According to TPSS, a neutral As vacancy (V_As) (site 2 of 2) in Al3PAsSb [P3m1] (48 atoms per supercell, pure elements as reference) (remark: doubtful: it includes the strain energy of another functional's geometry) has an energy of formation of 3.4 eV.
At the HSE level, the In3PAs2 (100) surface [Imm2] (d_slab = 4.3 Å) shows a CBM depth below vacuum of 3.3 eV.
At the r2SCAN+SOC level, the SrPt2Zn4 (001) surface [P4_2/mnm] (d_slab = 10.3 Å) (remark: doubtful: it includes the strain energy of another functional's geometry) shows a surface energy per unit area of 1.2 J/m².
According to BEEF-vdW, Cr3Ni3C2N2 [Cm] (remark: doubtful) has a volume of 9 Å³ per atom.
At the HSE level, RbKMgH4 [I4mm] shows a theoretical largest energy gap near the Fermi level of 4.434 eV and a theoretical energy gap between occupied and unoccupied states of 4.434 eV.
At the HISS level, Mo2SeTe3 [Cm] shows an electron effective mass m* of 0.53 m_e.
According to HSE, a sheet of Ge2SnF8 [C2/m] (1 ML) has an electron effective mass m* of 0.66 m_e.
According to r²SCAN, Zn4SSeTe2 [P-4m2] has a lattice parameter a of 4.127 Å, a c of 11.59 Å, a density ρ of 5.280 g/cc, a nearest-neighbor distance averaged over all atoms of 2.483 Å and a mean bond length at the Zn site for 4-fold coordination of 2.525 Å.
According to MACE-MPA-0 (machine-learned potential), YbAgGe [P-62m] has a ΔEf of -0.5 eV per atom.
At the HSE level, BaSrCaLaTe4 [P2/m] shows a vL (polycrystal) of 3.664 km s⁻¹, a polycrystalline transverse sound velocity of 2.089 km s⁻¹ and a Debye temperature (elastic) of 208.9 K.
According to r²SCAN, a (001) film of YPt4Ge (about 14 Å thick, orientation given in the ordered crystal's axes, with scandium in place of the outermost yttrium) has a D(E) averaged from about 0.2 eV below to about 0.2 eV above EF of 0.404 states/eV per atom.
According to HISS, the YLuO3 (0001) surface [R-3] (d_slab = 5.0 Å) has a theoretical Eg (direct) of 4.168 eV.